Calculated properties

compound & symmetry & system & functional & remark & result \\
\hline
Ir(111), with a quarter layer of O in fcc hollows (2×2) & - & band of the antisymmetric Ru-C stretch of CH bonded to two C and Ru (mixed with the skeletal bend at Ru bonded to 10 C; skeletal bend at C bonded to three C and Ru; the higher in wavenumber of 2 such; one mode per cell) at the reacting site after the step Ru(EtCp)2 → C14H17Ru* + H* (Ru(EtCp)2 dissociates at a C-H bond of an ethyl's CH3), 1.0 nm² cell & rev-vdW-DF2 & not checked against measurements; the product may have lower forms & infrared intensity per cell for polarization perpendicular to the surface 1.0 km/mol \\
trigonal ditungsten carbide (W$_2$C) & P$\bar{3}$1m & vacancy-mediated migration of Mn, substitutional on the W site, paired with a W vacancy, chemical potentials limited by the elemental phases or spontaneous vacancy formation, competing compounds neglected & optB86b-vdW on r²SCAN geometries & the same calculation in r2SCAN missed its lab check; a lower path may be missing; diffusion in real samples may be far faster & activation energy of diffusion with equilibrium vacancies, W-rich 4.13 eV; activation energy of diffusion with equilibrium vacancies, C-rich 4.05 eV \\
lone Pt adatom at a square-microfaceted A step on Zr(0001) & - & - & r²SCAN+rVV10 & this method missed its lab check on barriers; the slab's magnetism may be an artefact & upper-terrace surface diffusion activation energy, hop mechanism 0.368 eV; hopping activation energy along the base of the step 0.609 eV; E$_a$ for step descent by hopping (initial state at the upper step edge) 1.320 eV; ES barrier for descent by hopping, E$_{saddle}$(step) − E$_{saddle}$(terrace) 1.008 eV; downhill exchange barrier at the step, from the upper edge 0.332 eV; Ehrlich–Schwoebel barrier for exchange (step-descent saddle energy minus terrace saddle energy) 0.019 eV \\
tetragonal (P42/nmc) HfO2 with Al on 6.25% of the cation sites and H on 3.12% of the anion sites & - & stress-free, one quasi-random Hf30Al2O62H2 cell & r²SCAN+rVV10 & the tetragonal cell is distorted, and is tetragonal only on average; the cell is held, and may deform if free & Z*(Al), mean 3.24 e; Z*(Hf), mean 5.17 e; Z*(O), mean -2.58 e; Z*(H), mean -0.95 e \\
wurtzite zinc oxide & - & Mo-on-Zn substitution, charge +2, spin 1, about C3v symmetry, nucleus: Zn with 4 O at 1.92 to 2.13 Å, 3.05 Å from the atom with the most spin, mean of 3 alike & PBEsol on HSE06 geometries & the isotropic part lacks core polarization & a$_{iso}$(⁶⁷Zn) 15.8 MHz; ⁶⁷Zn dipolar hyperfine coupling T (A∥ = a$_{iso}$ + 2T) 0.26 MHz \\
H impurity at the Σ27 (115)/[1$\bar{1}$0] symmetric tilt grain boundary in fcc Cu & - & interstitial solute, 1.0×10¹⁴ atoms/cm² & LAK + Landauer transport & the same calculation in r2SCAN missed its lab check on pure metals' clean boundaries; may depend on the cell's size; may not be converged; the boundary changed form in its last relaxation & impurity-induced excess boundary resistance (resistance × area) 0.025 fΩ m²; specific resistance 0.150 fΩ m²; average electron reflection coefficient 14.4 %; Landauer conductance divided by cross-sectional area 0.9641 ×10¹⁵ S/m² \\
amorphous In-Zn-O with In:Zn = 1:5 & - & Zn atom (bonded to 4 O; 3.31 Å from the defect) at an O vacancy holding two H (charge 0; as two H on metals; the missing O was bonded to 2 In and 2 Zn; nearest metals Zn at 1.9 Å, In at 2.2 Å, In at 2.5 Å, Zn at 2.7 Å and Zn at 3.6 Å) & r²SCAN & such values missed their lab check; a learned potential made the glass & ⁶⁷Zn NMR quadrupolar coupling parameter C_Q -18.5 MHz; asymmetry parameter of the nuclear quadrupole interaction 0.23 \\
gaseous ZnMe2(NHMe2) & - & name: (dimethylamine)dimethylzinc & binary-encounter-Bethe (BEB) theory on G0W0 levels//ωB97X-D3(BJ) & not checked against measurements & total electron ionization cross section at 70 eV 18.4 Å²; total electron ionization cross section at 100 eV 18.1 Å²; total electron ionization cross section at 200 eV 14.9 Å²; total electron ionization cross section at 500 eV 9.22 Å²; total electron ionization cross section at 1000 eV 5.75 Å² \\